CaZn5 in P6/mmm by PBEsol => a 5.293 Å, c 4.145 Å [measured: a = 5.42 Å (hP6)]
Sr4As2O in I4/mmm, Te-on-As substitution (TeAs), sublattice concentration 1/10 by PET-OMat-S (machine-learned potential) => substitutional energy -0.62 eV
ZrTi2SnTe8 in P2/m by PBE+D3(BJ) => compression modulus 36 GPa
Os in P63/mmc, (10-10) surface, 11.8 Å film by PBEsol => density of states within about 0.2 eV of the Fermi energy 0.879 states/eV per atom
ordered CdS0.25Te0.75 in Pm by PBEsol => calculated band-gap energy 0.33 eV
W2MoSi6 in Immm, (001) surface plane, d_slab = 4.8 Å by PBE => avg. NN distance rNN 2.557 Å, height difference between the highest and lowest nuclei in the film 3.138 Å, smallest interatomic separation 2.551 Å
SnSi2CGe2 in P3m1, (11-20) surface plane, d_slab = 7.6 Å by MACE-MPA-0 (machine-learned potential) => surface energy per unit area 0.90 J/m2
NbW3S4Se4 in P3m1 by PBE+D3(BJ) => density of states within about 0.4 eV of the Fermi energy 0.211 states/eV per atom
defect chalcopyrite CdGa2S4 in I-4, Sb-on-Cd substitution (SbCd), sublattice concentration 1/5 by PBEsol => M_tot per cell 1 μ_B, highest spin magnetic moment among all atomic sites 0.222 μ_B
InScZnO4 in R3m, Ge-on-In substitution (GeIn), sublattice concentration 1/4 by PBEsol => a 3.378 Å, c 26.32 Å, average nearest-neighbor distance at the 6-coordinate dopant site 2.007 Å, ΔV_atom/V_atom -1.232 %
Fe4Ni, (001) slab, ≈7 Å thick, Fe → W substitution at the outermost Fe sites by r2SCAN => magnetic moment per atom 1.27 μB per atom
ordered GeSe0.5Te0.5 in Pmc21, 2D sheet, layer count 1 by r2SCAN+rVV10 (remark: doubtful) => ionization potential 4.43 eV